Computed values

Formula & Symmetry & Functional & Result \\
\hline
Zr2Pd3Cu & P4mm, no. 99 & r2SCAN meta-GGA & formation energy -0.7 eV per atom \\
HfNi12Zn3 & P4/mmm, no. 123 & r2SCAN meta-GGA & width of the hyperbolic range of photon energy 0.00 eV; chroma C* 4; lightness L* 82; redness a* 2; yellowness b* 3; least plasma energy over polarisations 2.44 eV \\